Simulation summary

compound; system; method; remark; result
hydroxylated m-HfO2(-111) with terminal and bridging OH coverages of 2.3 and 2.3 nm⁻²; Xe atom (bonded to Hf of the surface) of reacted XeF2 (split into Xe (on Hf) and 2 × F (on Hf)), at a coverage of 0.76/nm²; PBEsol ΔSCF on r2SCAN+rVV10 geometries; "not checked against measurements; other products may be lower"; ΔBE(Xe 3d5/2) vs. gas-phase XeF2 (reference Xe bonded to 2 F) -3.86 eV
clean (100)-oriented TiN surface; "reaction MoCp2H2 → MoH2(C5H5)* + C5H5* (MoCp2H2 = bis(cyclopentadienyl)dihydridomolybdenum) at a full inhibitor layer of bis(dimethylamino)dimethylsilane (bound by SiMe2(NMe2)2 → SiC4H12N* + C2H6N*; 1.1 per nm²), 1.78 nm² surface unit cell, gas-phase pressure of 10 Pa"; transition-state theory on r2SCAN+rVV10; "not checked against measurements; its electronic state is in doubt; with estimated vibrations"; "log10 of the site-normalised net rate (s⁻¹) at 150 °C, parallel reactions not considered -17.1; log10 of the site-normalised net rate (s⁻¹) at 250 °C, parallel reactions not considered -14.0; log10 of the site-normalised net rate (s⁻¹) at 350 °C, parallel reactions not considered -11.9"